Calculations on MnCo3Pd (space group Imm2) with HSE06 (remark: doubtful: the cell isn't fully relaxed) yield a net magnetization of 1.98 μB per atom.
With LDA, we obtain for FeNi5 (space group Pmmm) (under +3.38% shear between [001] and [010]) a net magnetization of 0.94 μB per atom.
With MVS, we obtain for CaWMnP2 (space group I-4m2) (+1% [100] uniaxial strain) a net magnetization of 0.62 μB per atom.
Calculations on Eu3MgPt4 (space group P4/mmm) with PBEsol yield a net magnetization of 2.52 μB per atom.
With PBEsol, we obtain for Hg5CrNi2O8 (space group P4/mmm) (remark: doubtful: it relaxed to a cell whose proportions differ from the given one's by over 8%) a net magnetization of 0.24 μB per atom.
Calculations on MgMn2SeTe2 (space group Immm) with MVS (remark: not the ground state) yield a net magnetization of 1.67 μB per atom.
With r²SCAN, we obtain for ErZr2Ga4 (space group I4/mmm) a net magnetization of 0.46 μB per atom.
Calculations on LaFe2Ge (space group P63/mmc) with optPBE-vdW yield a net magnetization of 0.64 μB per atom.
With rVV10, we obtain for C10H10FeN4O10 (space group P-1) (P = 4.5 GPa) a net magnetization of 0.11 μB per atom.
Calculations on Ni5Cu (space group P-6m2) with HSE06 yield a net magnetization of 0.73 μB per atom.
Calculations on BaIrPtO6 (space group P312) with optB88-vdW yield a net magnetization of 0.29 μB per atom.
Calculations on CrFe4Ni3 (space group C2) with PBEsol (remark: doubtful) yield a net magnetization of 0.95 μB per atom.
Calculations on Pb2Mn2STe3 (space group C2/m) with PBEsol (remark: not the ground state) yield a net magnetization of 1.22 μB per atom.
With BEEF-vdW, we obtain for Co4Pt5Ni (space group P2/m) a net magnetization of 0.99 μB per atom.
Calculations on FeCo3Si2 (space group C2/m) (P = 5 GPa) with PBEsol yield a net magnetization of 0.59 μB per atom.
Calculations on MgV2O5 (space group Cmcm) with HLE17 yield a net magnetization of 0.25 μB per atom.
With PBEsol, we obtain for Ba2CePuO6 (space group Fm-3m) a net magnetization of 0.40 μB per atom.
Calculations on Ag2CoI4 (space group P-42m) (120° spiral spin structure) with PBEsol yield a net magnetization of 0.00 μB per atom.
With PBEsol, we obtain for V2MnIr9 (space group P4/mmm) (remark: not the ground state) a net magnetization of 0.23 μB per atom.
With rVV10, we obtain for TiScBr6 (space group R-3) (on the lattice of TiGaBr6) a net magnetization of 0.12 μB per atom.
With rVV10, we obtain for NiTa2Cl12 (space group P-1) (under uniaxial strain of -3.6% in the [100] direction, other dimensions fixed) a net magnetization of 0.13 μB per atom.
Calculations on Ta3CoAu2Zn6 (space group Cmmm) with r²SCAN (remark: not the ground state) yield a net magnetization of 0.13 μB per atom.
Calculations on V2Fe2PtNi3 (space group I4mm) with LDA yield a net magnetization of 0.72 μB per atom.
Calculations on Ru3CoCu6Al2 (space group Cm) (+1.5% [010] uniaxial strain) with HSE06 yield a net magnetization of 0.33 μB per atom.